Computed values

## trigonal TiTaAlC (P-3m1), In_{Al} center, 1-in-8 replacement
DFT-PBEsol results
energy of substitution: 0.34 eV

## (010) orthorhombic Ta2O5 surface (Cmmm), t_film = 13.0 Å
SevenNet-0 (machine-learned potential) results
surface energy: 0.61 J m-2

## (0001) hexagonal Mn3Sn surface (P63/mmc), t_film = 6.4 Å
DFT-PBE results
remark: doubtful: it includes the strain energy of another functional's geometry
surface energy: 1.43 J m-2

## InGaTe5 (I-4)
DFT (r2SCAN) results
remark: doubtful: it includes the strain energy of another functional's geometry
formation energy: -0.29 eV per atom

## (11-20) rhombohedral Cd2Zn3S3Se2 surface (R3m), t_film = 6.0 Å
DFT-PBEsol results
VBM depth below vacuum: 5.97 eV

## monoclinic TaVNb2O10 (Cm)
DFT-PBEsol results
hole effective mass mh* harmonically averaged over directions: 3.023 mₑ

## rhombohedral Bi2Se3 (R-3m), sheet, 2 layers
DFT (LDA) results
VBM depth below vacuum: 5.82 eV

## (100) TiO2-II surface (Pbcn), t_film = 6.8 Å
DFT-PBEsol results
mean nearest-neighbour distance: 1.833 Å
height difference between the highest and lowest nuclei in the film: 6.574 Å
smallest interatomic separation: 1.768 Å

## (10-10) 4H-SiC surface, H-capped slab of thickness 10.7 Å
DFT (LDA) results
VBM depth below vacuum: 5.11 eV

## L11 PtCu (R-3m)
CHGNet 0.3.0 (machine-learned potential) results
mean atomic volume: 14.0 Å³/atom

## (100) rutile SnO2 surface, t_film = 9.5 Å
MACE-MPA-0+D3(BJ) (machine-learned potential) results
surface energy: 1.48 J m-2

## CdHgZn2Se2S2 (Pm)
DFT (LDA) results
remark: doubtful: the gap is so narrow that the bands may be inverted
hole effective mass mh* harmonically averaged over directions: 0.111 mₑ

## TiMnZnPb (Pmm2), (110) surface, 7.1 Å film
PET-OMat-S (machine-learned potential) results
surface energy: 0.61 J m-2

## RuS2 (Pnnm), (100) surface, 9.0 Å film
DFT-PBEsol results
surface energy: 2.00 J m-2

## Sn2SiGeSe4S4, two-dimensional (2D) nanosheet
PBEsol+D3(BJ) results
formation energy: -0.34 eV per atom

## (100) orthorhombic TiVGe2 surface (Imm2), t_film = 9.5 Å
DFT-PBE results
remark: doubtful: it includes the strain energy of another functional's geometry
surface energy: 1.54 J m-2